DFT results

r2SCAN meta-GGA gives Nb2PtZn3 (P63/mmc) a mean Bader charge (Nb) of 0.89 e, a mean Bader charge (Pt) of -1.58 e and a mean Bader charge (Zn) of -0.07 e. r2SCAN meta-GGA gives NdMn12 (I-4m2) a formation energy of -0.01 eV per atom. r2SCAN meta-GGA gives LaNi9Si3 (C2/m) a width of hyperbolic range of 0.00 eV and a mean interband ε2 from 800 to 2500 nm of 49. r2SCAN meta-GGA gives Mg6Ir5Zn (Cmmm) a mean Bader basin volume (Mg) of 4.9 Å³, a mean Bader basin volume (Ir) of 26.4 Å³ and a mean Bader basin volume (Zn) of 17.8 Å³. r2SCAN+rVV10 gives Y6As3TeSe2 (C2/m) a resistivity times mean free path along worst axis of 26.1 ×10⁻¹⁶ Ω m². r2SCAN meta-GGA gives La8MgGa2 (Immm) a states at the Fermi level per eV per atom of its element (La 5d) of 1.23, a states at the Fermi level per eV per atom of its element (La 4f) of 0.14, a states at the Fermi level per eV per atom of its element (Ga 4s) of 0.055 and a states at the Fermi level per eV per atom of its element (Ga 4p) of 0.47. r2SCAN meta-GGA predicts that CeMg4N4 (C2/m) has a formation energy of -1.01 eV per atom. r2SCAN meta-GGA gives Na3Li2TcO6 (C2/m) a hole mass (along a) of 2.8 m_e and a hole mass (along b) of 3.2 m_e. HSE06 hybrid DFT predicts that La2ZnFeO6 (R-3) has a theoretical band gap of 0.00 eV. r2SCAN meta-GGA gives Au4GaBi (C2/m) a resistivity times mean free path along worst axis of 29.9 ×10⁻¹⁶ Ω m². r2SCAN meta-GGA gives HfZr2Ni4Bi2Sb2 (I-42m) an electron effective mass of 0.81 electron masses. r2SCAN meta-GGA gives Ni3Zn2As (R-3m) a permittivity at 633 nm (ε1) of -5.8 and a permittivity at 633 nm (ε2) of 17. r2SCAN meta-GGA gives LaPtAu (C2/m) a volume of 22.9 Å³ per atom. r2SCAN meta-GGA gives La2MgNi3Sn4 (P-4m2) (remark: metallic, and in good metals electrons carry most of the heat) a bulk over shear modulus of 2.17, a longitudinal sound speed of 4.37 km/s, a transverse sound speed of 2.33 km/s, a mean sound speed of 2.61 km/s, a Debye temperature of 279 K and a minimum lattice thermal conductivity of 0.65 W/(m K). r2SCAN meta-GGA gives CaIn4Sn (Cmcm) an interband ε2 (3 eV) of 7.3 and an interband ε2 (5 eV) of 2.8. r2SCAN meta-GGA gives La2IrZn (Amm2) an interband ε2 (3 eV) of 15 and an interband ε2 (5 eV) of 6.7.